Calculations on AlH(CH3)2F* → AlH(CH3)2* + F* on Al/Ir-terminated IrAl(110) with r²SCAN+rVV10//rev-vdW-DF2 (remark: this method puts whole depositions too far uphill; a bond is so stretched that an adsorbate may be little more than its pieces) yield a reaction energy at infinite separation of the adsorbed species of 1.25 eV.
Calculations on the surface reaction Mo(NH3)Cl3(ads) → Mo(NH3)Cl2(ads) + Cl(ads) on the Mo/N-terminated (001) plane of β-Mo2N with RPBE//rev-vdW-DF2 (remark: this method puts whole depositions too far uphill) yield a reaction energy at infinite separation of the adsorbed species of -0.24 eV.
Calculations on the reaction O-H* + Ru(EtCp)2 → O-Ru(EtCp)* + EtCpH (Ru(EtCp)2 = bis(ethylcyclopentadienyl)ruthenium) at a full inhibitor layer of bis(dimethylamino)dimethylsilane (bound by SiMe2(NMe2)2 + H* → SiC4H12N* + C2H7N; 2.0 per nm²) on OH-terminated amorphous TiO2 (4.1 OH nm⁻²) (cell footprint 1.46 nm²) with rev-vdW-DF2//r²SCAN+rVV10 (remark: not checked against measurements; one patch of a glass that a learned potential made) yield an adsorbed-product state energy with respect to the isolated reactants of 1.14 eV and a ΔEr for non-interacting reactants going to non-interacting products of 1.92 eV.
With optB88-vdW//r²SCAN+rVV10, we obtain for the reaction O-H* + Hf(NMe2)4 → O-Hf(NMe2)3* + HNMe2 (Hf(NMe2)4 = tetrakis(dimethylamido)hafnium) at a full inhibitor layer of butyltrihydroxysilane (bound by Si(nBu)(OH)3 + H* → SiC4H11O2* + H2O; 2.8 per nm²) on OH-terminated amorphous SiO2 (4.1 OH nm⁻²) (cell footprint 1.45 nm²) (remark: not checked against measurements; one patch of a glass that a learned potential made; the separated products may be too high; the slab has a lower form) a ΔEr for non-interacting reactants going to non-interacting products of -1.13 eV.
With RPBE//rev-vdW-DF2, we obtain for the reaction SiH2CH3* → CH3* + SiH2* on Si-terminated tetragonal WSi2(112) (remark: not checked against measurements) a reaction energy at infinite separation of the adsorbed species of -0.26 eV.
With r²SCAN+rVV10//rev-vdW-DF2, we obtain for the reaction O2* → 2 O* on Ru(0001) precovered with 1.3 chd per nm² (1.59 nm² cell, chd: 1,3-cyclohexadiene) (remark: not checked against measurements; an adsorbed state may be short-lived; the search may have missed a lower arrangement of the layer) a reaction energy at infinite separation of the adsorbed species of -4.05 eV.
Calculations on the reaction Ti(CH3)* + H* → Ti* + CH4* on Si-terminated C54-TiSi2(111) with RPBE//rev-vdW-DF2 (remark: this method puts whole depositions too far uphill) yield a reaction energy at infinite separation of the adsorbed species of -0.21 eV.
Calculations on the reaction Ir(acac)(CO)2* → Ir(acac)(CO)* + CO* on Ir(111) (acac: acetylacetonate) with r²SCAN+rVV10//rev-vdW-DF2 (remark: this method puts whole depositions too far uphill) yield a reaction energy at infinite separation of the adsorbed species of -0.07 eV.